Simulation summary

| compound | symmetry | case | functional | atomic volume [Å^3/atom] |
|---|---|---|---|---|
| SnSi5 | Imm2 | - | BLYP | 24.1 |
| monoclinic Ag4SeTe | Pc, #7 | at a pressure of 1.5 GPa | PET-OMat-S (machine-learned potential) | 21.7 |